Simulation summary

tetragonal GaSnBi in I4mm, (100) facet, 12.0-Å-thick slab / DFT-PBEsol / γ_surf: 0.49 J m-2
rhombohedral RuAgF₆ in R3̄, neutral Ru vacancy defect, simulation box of 32 atoms / CAM-B3LYP / theoretical maximum gap around the Fermi energy: 0.628 eV / theoretical energy gap between occupied and unoccupied states: 0.000 eV / net spin magnetisation per cell: 8 μB / largest local magnetic moment (spin contribution): 2.222 μB
tetragonal Ba₂CaMg₃ in P4/mmm / DFT-r2SCAN / formation energy: -0.05 eV per atom
monoclinic Ba₂SiO₄ in P2₁/m, (010) facet, 14.2-Å-thick slab / HSE12s (remark: doubtful: it includes the strain energy of another functional's geometry) / γ_surf: 0.58 J m-2